Computed values

At the r²SCAN+rVV10 level, zinc blende BeO doped with 50% Zn on the cation sites (σ = 0, single SQS configuration, Be24Zn24O48) shows a Be effective coordination number of 3.9, a mean Be bond length of 1.677 Å, a Zn effective coordination number of 4.0, a mean Zn bond length of 1.942 Å, an O effective coordination number of 3.3 and a mean O bond length of 1.752 Å.

According to r²SCAN+rVV10, Pca2₁ HfO2 with 3.12% Be on cation sites, compensated by vacancies on 1.56% of O sites (lattice-matched to the polar phase's (111) plane under 0% biaxial strain, own minimum-energy orientation, cation disorder from a single Hf31BeO63 SQS) has a Be effective coordination number of 3.0, a mean Be bond length of 1.565 Å, a Hf effective coordination number of 6.7, a mean Hf bond length of 2.126 Å, an O effective coordination number of 3.3 and a mean O bond length of 2.100 Å.